- Fr₂Ag₂HfSe₄ [No. 5]: DD-RSH-CAM theoretical largest spacing between adjacent energy levels near the Fermi level 3.234 eV, theoretical energy of the lowest unoccupied state relative to the highest occupied state 3.234 eV
- zinc orthosilicate-V, indium atom occupying a zinc lattice site (In_Zn) (site 2 of 3), 1 in 8: PBEsol theoretical largest spacing between adjacent energy levels near the Fermi level 1.775 eV, theoretical energy of the lowest unoccupied state relative to the highest occupied state 0.000 eV [measured: undoped Zn2SiO4 (willemite, R-3): band gap = 5.4 eV]
- K₂TlFeO₄ [No. 82], lead atom occupying an iron lattice site (Pb_Fe), 1 in 4: HSE06 (remark: not the ground state; doubtful) theoretical largest spacing between adjacent energy levels near the Fermi level 0.763 eV
- YInSe₃ [No. 160]: PBE0 theoretical largest spacing between adjacent energy levels near the Fermi level 2.178 eV, theoretical energy of the lowest unoccupied state relative to the highest occupied state 2.178 eV